O on Pt(111) exposed to 1000 L O2 at 250 K
functional: kinetic Monte Carlo on PET-MAD (a learned potential)
O* coverage: 0.68 ML

Σ = 3 (112) boundary in molybdenum with oxygen occupying interstice 2 (3-fold cell)
functional: PET-MAD (a learned potential)
E_seg per defect: -1.54 eV
excess volume per unit area: 0.189 Å